Q: What does LAK on r2SCAN geometries give for an O atom (bonded to 4 Zn; 3.46 Å from the defect) at an O vacancy (charge 0; the missing O was bonded to 3 In and 1 Zn; nearest metals Zn at 1.8 Å, In at 2.0 Å, In at 2.5 Å, In at 2.7 Å and Zn at 2.8 Å) in amorphous In-Zn-O with In:Zn = 1:1 (remark: such values missed their lab check; a learned potential made the glass)?
A: The C_Q(¹⁷O) is 2.48 MHz.

Q: What does B2GP-PLYP-D3(BJ)//ωB97X-D3(BJ) give for the gas-phase dissociative electron attachment e⁻ + SiH4 → SiH3 + H⁻ (remark: not checked against measurements)?
A: The thermochemical threshold at 0 K is 3.31 eV.

Task: estimate the r2SCAN meta-GGA result for an O atom (bonded to 3 Ga; 2.65 Å from the defect) at an O vacancy holding two H (charge +2; as one H on metal and a hydroxyl; the missing O was bonded to 1 In and 3 Ga; nearest metals Ga at 1.9 Å, Ga at 2.2 Å, Ga at 2.3 Å, In at 2.5 Å and Ga at 3.6 Å) in amorphous In-Ga-O with In:Ga = 1:5 (remark: not checked against measurements; a learned potential made the glass; without the cell's charged background, about 0.2 eV higher per unit of positive charge; with the core hole its sign may differ).
Answer: initial-state ΔBE(O 1s) vs. the O mean in the defect-free film 0.22 eV and initial-state ΔBE(O 1s) vs. the same atom without the defect 0.12 eV

Q: What does r2SCAN meta-GGA give for cleavage on the (111) plane of AlRu [#221] (cut between atomic planes 0.86 Å apart, with Ru outermost on one side and Al on the other) (remark: r2SCAN probably overstates the clean faces' magnetism)?
A: The maximum atomic moment m_max at a rigid cleavage opening of 0.8 Å is 0.38 μB, the maximum atomic moment m_max at a rigid cleavage opening of 1.05 Å is 0.46 μB, the maximum atomic moment m_max at a rigid cleavage opening of 1.4 Å is 0.50 μB, the maximum atomic moment m_max at a rigid cleavage opening of 1.9 Å is 0.73 μB, the maximum atomic moment m_max at a rigid cleavage opening of 2.6 Å is 1.06 μB and the maximum atomic moment m_max at a rigid cleavage opening of 3.6 Å is 1.24 μB.

Task: estimate the DD-PBE0 on HSE06 geometries result for Si_N in w-AlN (charge 0, spin 1/2, about C1 symmetry, nucleus: Al with 3 N at 1.88 to 1.89 Å and 1 Si at 2.25 Å, 2.25 Å from the atom with the most spin).
Answer: ²⁷Al quadrupolar coupling constant 2.05 MHz and Voronoi spin population of the atom 0.002 electrons

Task: estimate the r2SCAN-D4/SMD//B3LYP-D4 result for Si–Si bond rupture in aqueous medium with H3PO4 as the etching species (silicon represented by the cluster Si(SiH3)2(OH)–SiH3) (3 further explicit waters, etchant at 1 mol/L, direct path with no adduct) (remark: this method missed its lab check).
Answer: Gibbs free energy barrier at 25 °C (largest rise from the reactants or any preceding minimum) 118.2 kJ mol⁻¹ and log₁₀(k_TST/s⁻¹) per bond (25 °C, [etchant] = 1 M) -7.9

Q: What does ωB97X-D3(BJ) (ωB97X-V for some structures) give for the gas-phase addition RuOF4 + H2 → RuH(OH)F4 (remark: spin-contaminated; a species has a lower, rearranged form)?
A: The ΔS of reaction at 1 bar and 298 K is -63.9 J/(mol K) and the ΔZPE of reaction is 11.7 kJ mol⁻¹.

Task: estimate the ωB97M-V//ωB97X-D3(BJ) result for gaseous Ge(vinyl)⁻ (anion of: vinylgermanium).
Answer: 2S+1 (ground state) 3